{"formula": "amorphous Si2N2O with 1.7 NH2, 3.4 OH and 3.4 NH per nm²", "case": "etch step (*NH)2(*O)Si(OH) + HF(g) → (*NH)(*O)SiF(OH) + *NH2 (HF breaking the Si-N back bond, with a neighbouring group of the surface as the proton's relay), at the Si that starts bonded to O at 1.62, O at 1.66, N at 1.70 and N at 1.73 Å, whose 1.70 Å bond breaks, 1.18 nm² cell", "xc": "r²SCAN+rVV10", "remark": "not checked against measurements; its edge-sharing tetrahedra may be unusually reactive; one patch of a glass that a learned potential made; one site of one small amorphous model; the surface is metastable, as it has a lower form", "product energy relative to the separated reactants [eV]": 0.48}
{"formula": "reaction IrF₂Cl₂(g) + e⁻ → IrF₂Cl⁻(g) + Cl(g)", "xc": "ωB97M-V//ωB97X-D3(BJ)", "remark": "not checked against measurements; a ground state's spin is unsure", "E_th (thermochemical, 0 K) [eV]": -0.79}